* amorphous InGaZnO4 generated with a cooling rate of 270 K/ps, O atom (neighbours Ga at 1.84 Å (which has 3 O), Ga at 1.89 Å (4 O), In at 2.19 Å (5 O); 2.79 Å from the defect) at an O vacancy (charge +1; the missing O was bonded to 1 In, 1 Ga and 2 Zn; nearest metals Ga at 1.8 Å, In at 2.1 Å, Zn at 2.3 Å, Zn at 2.5 Å and In at 3.6 Å): LAK on r2SCAN geometries (remark: not checked against measurements; a learned potential made the glass; this form is never the stable one in HSE06) isotropic ¹⁷O hyperfine constant a_iso -64.3 MHz, smallest-magnitude principal component of the oxygen-17 hyperfine interaction -55.3 MHz, ¹⁷O hyperfine coupling Ayy (intermediate-magnitude principal value) -55.7 MHz, largest-magnitude principal component of the oxygen-17 hyperfine interaction -81.9 MHz